DFT results

Formula & Space group & Method & Remark & CuCNS–CuCNSe mixing energy (R3m endmembers as reference) [meV atom⁻¹] \\
\hline
Cu2C2N2SeS & Pm & DFT-LDA & doubtful: it includes the strain energy of another functional's geometry & 1.876 \\
Cu4C4N4SeS3 & R3m & DFT-LDA & doubtful: it includes the strain energy of another functional's geometry & 1.524 \\